Calculated properties

Formula	Space group	Case	Method	Remark	Result	measured
Lu2ScMg9	P-3m1, No. 164	-	PET-OMAD-S (machine-learned potential)	-	frequency of the lowest Γ-point optical mode (negative values denote imaginary frequencies) 40.88 cm⁻¹	-
VNbO4	Pmma, No. 51	-	r²SCAN+D3(BJ)-ATM	-	density of electronic states g(E) within roughly 0.4 eV on either side of the Fermi level 0.330 states/eV per atom; electron spin polarization in an energy window around EF 59.81 %; maximum local spin moment 1.156 μB	-
Li2Br3	R-3c, No. 167	-	PBE+D4	doubtful: it includes the strain energy of another functional's geometry	ΔHf -1.29 eV/atom	-
CuLuF4	Cmmm	at 1 GPa	PBEsol	-	a-axis lattice constant 6.799 Å; b 7.397 Å; unit cell dimension c 3.425 Å; D_calc 6.065 g/cm³; average nearest-neighbor distance ⟨dNN⟩ 2.131 Å; average Lu-site bond length (6 nearest neighbors) 2.143 Å	-
goethite (HFeO2)	Pnma, No. 62	under biaxial strain of +3% in the (010) plane	PBEsol+U	-	computed lowest direct bandgap 1.849 eV	-
bismuth telluride (Bi2Te3)	-	2D slab, biaxially strained in plane by +1%	PBE+D3	-	ionisation energy 5.48 eV	-
ScInN2	R-3m, No. 166	-	PBEsol	doubtful: it includes the strain energy of another functional's geometry	ΔHf -0.96 eV/atom	-
nickel monoaluminide (NiAl)	Pnma, No. 62	-	PBEsol	-	density of electronic states g(E) within roughly 0.2 eV on either side of the Fermi level 0.384 states/eV per atom	-
MnFeCoNi	P4mm, No. 99	-	r2SCAN	-	density of electronic states g(E) within roughly 0.2 eV on either side of the Fermi level 0.717 states/eV per atom; avg. Fermi velocity vF 3.541 10⁵ m/s; electron spin polarization in an energy window around EF -57.68 %; maximum local spin moment 3.324 μB	-
TiO	P-6m2	-	MACE-MPA-0 (machine-learned potential)	-	ΔHf -2.45 eV/atom	TiO (phase not stated): formation enthalpy -524.17 kJ/mol, or -2.7163 eV/atom
Cd2SeTe	R3m, No. 160	under biaxial strain of -2% in the (0001) plane	revPBE+D3(BJ)	without LO-TO splitting	top zone-centre optical mode 188 cm⁻¹	-
TiTa2Si6	C222, No. 21	-	PBEsol	-	density of electronic states g(E) within roughly 0.2 eV on either side of the Fermi level 0.236 states/eV per atom	-
BaPd2P2	I4/mmm	started as I4/mmm	r2SCAN	-	ΔHf -0.82 eV/atom	-
Sr2RuSnO6	I4/m, No. 87	uniaxial [001] strain of +0.8%	PBEsol	-	total magnetic moment per atom 0.20 μB/atom	-
HfTiS4	-	2D slab	HSE06	-	computed lowest direct bandgap 1.263 eV	-
tetragonal perovskite potassium niobate	-	-2.25% strain along [110], no Poisson relaxation	r2SCAN	-	computed lowest direct bandgap 2.901 eV	-